Computed values

formula; space group; theory; density of states within about 0.2 eV of the Fermi level [states/eV per atom]
CuSeY2; Cmcm; HSE06; 0.458